Calculations on ordered Sc₄PTe₀.₅Se₀.₅S₂ (C2/m, no. 12) with optB88-vdW (remark: doubtful: it includes the strain energy of another functional's geometry) yield an alloy formation enthalpy from the Imma parent compounds Sc₄PSeS₂ and Sc₄PTeS₂ of -10.65 meV/atom.